## gas-phase reaction La(acnac)3 → La(acnac)2 + acnac, acnac: 4-methylamino-3-penten-2-onato
PBE0-D3(BJ) results
reactant La-N distance to the leaving group: 2.594 Å
reactant La-O distance to the leaving group: 2.344 Å
total WMBO to the leaving ligand: 0.92
Bader fragment charge of the leaving ligand before dissociation: -0.76 e
D_e to unrelaxed fragments: 548 kJ/mol